Computed values

* hexagonal dipotassium hexafluoromanganate: HSE06 with independent particles, at long wavelengths zero-frequency IPA birefringence from the HSE06 band structure 0.002, static refractive index (HSE06, independent-particle approximation) 1.50